{"formula": "trigonal SSe₃SnZr", "sg": "P3m1", "case": "Al substituting for Sn (Al_Sn), 1 in 4", "xc": "r²SCAN+D3(BJ)", "substitution energy [eV]": -0.39}
{"formula": "monoclinic ordered Sn₀.₂Si₀.₈C", "sg": "Cm", "case": "N substituting for C (N_C) (site 3 of 5), 1 in 15", "xc": "LDA", "remark": "doubtful: it includes the strain energy of another functional's geometry", "substitution energy [eV]": -1.51}
{"formula": "silicon phosphide (SiP)", "case": "As substituting for P (As_P) (site 3 of 3) in a sheet, 1 in 18", "xc": "PET-OMAD-S (machine-learned potential)", "substitution energy [eV]": 0.15}
{"formula": "monoclinic MnS₂Zn", "sg": "Cm", "case": "Al substituting for Zn (Al_Zn), 1 in 8", "xc": "r2SCAN", "remark": "doubtful: it includes the strain energy of another functional's geometry", "substitution energy [eV]": 0.69}
{"formula": "MoSTe", "case": "Br substituting for S in a sheet, 1 in 12", "xc": "PET-MAD-S 1.6 (machine-learned potential)", "substitution energy [eV]": 0.74}
{"formula": "cubic Ag₂Cu₃Se₄", "sg": "P4̄3m", "case": "Mg substituting for Ag (Mg_Ag) (site 1 of 2), 1 in 8", "xc": "MACE-MPA-0 (machine-learned potential)", "substitution energy [eV]": -2.44}
{"formula": "LaPd2In", "sg": "P63/mmc", "case": "Sr substituting for La, 1 in 8", "xc": "PET-OMat-S (machine-learned potential)", "substitution energy [eV]": 0.71}
{"formula": "Hf5C2N3", "sg": "C2/m", "case": "O substituting for N (site 1 of 2), 1 in 9", "xc": "PBE", "substitution energy [eV]": -1.38}
{"formula": "rhombohedral Ge₂PbSi", "sg": "R3m", "case": "P substituting for Ge (P_Ge) (next to 1 Pb and 3 Si), 1 in 14", "xc": "r²SCAN+SOC", "remark": "doubtful: it includes the strain energy of another functional's geometry", "substitution energy [eV]": 0.69}
{"formula": "orthorhombic ordered Ga₀.₅Al₀.₅As", "sg": "Pmn2₁", "case": "Pb substituting for Al (Pb_Al), 1 in 8", "xc": "PET-OMat-S (machine-learned potential)", "substitution energy [eV]": 1.75}
{"formula": "trigonal MoSSe₃W", "sg": "P3m1", "case": "Nb substituting for Mo (Nb_Mo), 1 in 4", "xc": "PBE", "remark": "doubtful: it includes the strain energy of another functional's geometry", "substitution energy [eV]": -0.64}
{"formula": "trigonal BGa₅P₆", "sg": "P3m1", "case": "S substituting for P (S_P) (site 3 of 6), 1 in 18", "xc": "r2SCAN", "substitution energy [eV]": 0.65}
{"formula": "trigonal Cd₅HgS₃Te₃", "sg": "P3m1", "case": "I substituting for Te (I_Te) (site 2 of 3), 1 in 9", "xc": "PET-OMat-S (machine-learned potential)", "substitution energy [eV]": -0.08}
{"formula": "AlB2-type HfB2", "sg": "P6/mmm", "case": "N substituting for B, under +1.6% of biaxial strain in the (0001) plane, 1 in 16", "xc": "PBEsol", "substitution energy [eV]": 3.32}
{"formula": "ordered Sb₂Se₁.₅Te₁.₅", "case": "P substituting for Te (P_Te) (site 3 of 3) in a sheet, 1 in 6", "xc": "TPSS", "remark": "doubtful: it includes the strain energy of another functional's geometry", "substitution energy [eV]": 1.20}
{"formula": "CoNi3Si2", "sg": "Pmc21", "case": "Sb substituting for Si (next to 4 Co and 6 Ni), 1 in 8", "xc": "PBEsol", "substitution energy [eV]": 2.18}
{"formula": "LiBGeO4", "sg": "I-4", "case": "Mg substituting for Li, under -1.2% of biaxial strain in the (001) plane, 1 in 8", "xc": "PBE+D3(BJ)", "remark": "doubtful: it includes the strain energy of another functional's geometry", "substitution energy [eV]": 1.48}
{"formula": "orthorhombic lead aluminate (PbAl₂O₄)", "sg": "Ama2", "case": "Ga substituting for Al (Ga_Al), 1 in 12", "xc": "PBEsol", "substitution energy [eV]": 2.85}
{"formula": "trigonal CGe₂Si", "sg": "P3m1", "case": "Mn substituting for Si (Mn_Si) (next to 4 C), 1 in 8", "xc": "rSCAN", "remark": "doubtful: it includes the strain energy of another functional's geometry", "substitution energy [eV]": -0.30}
{"formula": "rock salt sodium hydride", "case": "Mg substituting for Na (Mg_Na), 1 in 16", "xc": "optB88-vdW", "remark": "doubtful: it includes the strain energy of another functional's geometry", "substitution energy [eV]": 1.63}
{"formula": "trigonal AlIn₅N₆", "sg": "P3m1", "case": "As substituting for N (As_N) (site 1 of 6), 1 in 18", "xc": "vdW-DF2", "remark": "doubtful: it includes the strain energy of another functional's geometry", "substitution energy [eV]": 1.40}
{"formula": "trigonal SeSn₃Te₂", "sg": "P3̄m1", "case": "As substituting for Se (As_Se), 1 in 4", "xc": "PBEsol", "substitution energy [eV]": 0.81}
{"formula": "CoNiSi4", "sg": "P4/mmm", "case": "Ag substituting for Ni, 1 in 4", "xc": "r²SCAN+rVV10", "remark": "doubtful: it includes the strain energy of another functional's geometry", "substitution energy [eV]": 3.69}
{"formula": "villiaumite (sodium fluoride)", "case": "K substituting for Na (K_Na), 1 in 16", "xc": "PET-OMat-S (machine-learned potential)", "substitution energy [eV]": 0.45}
{"formula": "trigonal Mo₃Se₂Te₆W", "sg": "P3m1", "case": "S substituting for Se (S_Se) (next to 3 W), 1 in 6", "xc": "rev-vdW-DF2", "substitution energy [eV]": -0.45}
{"formula": "3R-copper indium oxide", "case": "F substituting for O (F_O), 1 in 14", "xc": "PBE+D3(BJ)", "remark": "doubtful: it includes the strain energy of another functional's geometry", "substitution energy [eV]": 0.19}
{"formula": "trigonal Ga₂In₂SSe₃", "sg": "P3m1", "case": "Si substituting for Ga (Si_Ga) (next to 1 In and 3 Se), under +1% of biaxial strain in the (0001) plane (on the ordered crystal's own axes), 1 in 8", "xc": "r²SCAN+rVV10", "remark": "doubtful", "substitution energy [eV]": 1.87}
{"formula": "monoclinic GeSi₅", "sg": "C2/m", "case": "P substituting for Si (P_Si) (site 2 of 5), 1 in 30", "xc": "LDA", "remark": "doubtful: it includes the strain energy of another functional's geometry", "substitution energy [eV]": 0.03}
{"formula": "tetragonal Mg₂N₄SiSn", "sg": "I4̄", "case": "Sb substituting for Sn (Sb_Sn), 1 in 4", "xc": "PET-OMat-S (machine-learned potential)", "substitution energy [eV]": 1.15}
{"formula": "tetragonal BiLa₂", "sg": "I4/mmm", "case": "Hf substituting for La (Hf_La) (5-fold site), 1 in 20", "xc": "PBE", "substitution energy [eV]": 2.20}
{"formula": "trigonal Pt₃S₂Se₄", "sg": "P3̄m1", "case": "In substituting for Pt (In_Pt) (next to 6 Se), 1 in 12", "xc": "r²SCAN+D3(BJ)-ATM", "remark": "doubtful: it includes the strain energy of another functional's geometry", "substitution energy [eV]": -0.09}
{"formula": "monoclinic BrPRu₂S₂", "sg": "P2₁", "case": "Se substituting for Br (Se_Br), 1 in 4", "xc": "r2SCAN", "substitution energy [eV]": -0.13}